Crystal	Case	Theory	Remark	Specific resistance of one spin channel alone (spin up) [fΩ m²]	Specific resistance of one spin channel alone (spin down) [fΩ m²]
the (11-25)[1-100] symmetric tilt grain boundary in hcp Ti	-	r²SCAN + Landauer transport	this method missed its lab check; a lower structure may exist; may depend on the cell's size; its magnetic state is unsure	8.22	7.48
Mo at the Σ5 (310)[001] symmetric tilt grain boundary of Cu (fcc)	substitutional (Cu replaced), solute loading 1.24 atoms per nm²	PBEsol + Landauer transport	the same calculation in r2SCAN missed its lab check on pure metals' clean boundaries; what a magnetic solute adds depends strongly on the functional; the functionals differ on the solute's moment; may not be converged; its magnetic state is unsure	0.832	0.832
manganese at a Σ19 [1-10](116) symmetrical tilt grain boundary in body-centered cubic molybdenum	substitutional (Mo replaced), solute loading 1.63 atoms per nm²	r²SCAN + Landauer transport	this method missed its lab check on pure metals' clean boundaries; what a magnetic solute adds depends strongly on the functional; the functionals differ on the solute's moment; may not be converged	1.63	1.65
Co substituting for Al at the Σ3 (111)[1-10] symmetric tilt grain boundary in CsCl-type RuAl	solute concentration per unit boundary area: 1.62 nm⁻²	PBEsol + Landauer transport	the same calculation in r2SCAN missed its lab check on pure metals' clean boundaries; what a magnetic solute adds depends strongly on the functional; may not be converged	3.70	3.37
Co at the Σ11 (113)[1-10] symmetric tilt grain boundary in fcc Rh	substituting for Rh, 1.19 solute atoms per nm²	PBEsol + Landauer transport	the same calculation in r2SCAN missed its lab check on pure metals' clean boundaries; what a magnetic solute adds depends strongly on the functional; may not be converged	0.463	0.430
Mn-doped Σ9 (221)[1-10] symmetric tilt grain boundary in fcc Ir	substitutional (Ir replaced), solute loading 1.13 atoms per nm²	LDA + Landauer transport	the same calculation in r2SCAN missed its lab check on pure metals' clean boundaries; what a magnetic solute adds depends strongly on the functional; may not be converged	1.22	1.33
junction of two B20-phase CoSi(001) electrodes separated by a layer of Cl with an areal density of 7.8 atoms nm⁻²	sequence from the lowest layer up, close-packed atomic rows parallel to each other	r²SCAN + Landauer transport	this method missed its lab check on sharp joins of pure metals; an idealized interface; sensitive to the cell, as the crystal has few channels	379	1810
bcc Mo(110) / about 7 Å of melt-quenched MoO2 / fcc Rh(111) junction	the lowest in energy of 3 small samples, listed from the bottom up, matched at 14:15 surface cells, strained by up to 1.7%, each crystal's close-packed rows turned from the last one's by 11°	r²SCAN + Landauer transport	this method missed its lab check on sharp joins of pure metals; a learned potential made the glass	24.8	40.9
C40 VSi2(0001) / 7 atomic planes of N-terminated rock-salt TiN(111) / C40 VSi2(0001) junction	written from the bottom layer up, lattice-matched with 3:7:3 surface cells, strains up to 0.6%, close-packed rows misoriented by 18° at the lower interface and 18° at the upper	PBEsol + Landauer transport	the same calculation in r2SCAN missed its lab check on sharp joins of pure metals; an idealized interface; its magnetic state is unsure; a lower structure may exist	10.6	10.6
B20 CoSi(001) / 4 atomic planes of bcc Ta(110) / B20 CoSi(001) junction	written from the bottom layer up, lattice-matched with 5:12:5 surface cells, strains up to 3.2%, close-packed rows misoriented by 8° at the lower interface and 8° at the upper	r²SCAN + Landauer transport	this method missed its lab check on sharp joins of pure metals; an idealized interface; may not be converged; sensitive to the cell, as the crystal has few channels	93.4	94.1
Al-site Co in the Σ5 (310)/[001] symmetric tilt GB of NiAl with the CsCl structure	solute concentration per unit boundary area: 3.86 nm⁻²	LDA + Landauer transport	the same calculation in r2SCAN missed its lab check on pure metals' clean boundaries; the functionals differ widely on the added resistance; what a magnetic solute adds depends strongly on the functional; may not be converged	1.15	1.59
Mo/TiN/Mo trilayer of bcc Mo(110) and approximately 10 Å of TiN quenched from the melt	energetically most favorable of 3 small supercell samples, bottom-to-top layer order, in-plane alignment with close-packed rows parallel	LDA + Landauer transport	the same calculation in r2SCAN missed its lab check on sharp joins of pure metals; a learned potential made the glass; the film has reacted with the leads; its magnetic state is unsure	7.46	7.46